tetragonal CaMgIn5 (P4/mmm, #123) by r2SCAN meta-GGA => average net Bader charge per Ca atom 1.31 e, average net Bader charge per Mg atom 1.49 e, average net Bader charge per In atom -0.56 e
monoclinic Ca3In2Ga2 (C2/m, #12) by r2SCAN meta-GGA => nearest-neighbour Ga–Ga distance 2.45 Å, nearest-neighbour In–Ga distance 2.73 Å, nearest-neighbour Ca–Ga distance 3.16 Å
Sn2VCl6 (P21/c) by r2SCAN+U+rVV10 => mean V spin magnetic moment including the spin polarization it induces 3 μ_B
rhombohedral RbNpPo2 (R-3m, #166) by r2SCAN+rVV10 => nearest-neighbour Np–Po distance 3.26 Å, nearest-neighbour Rb–Po distance 3.70 Å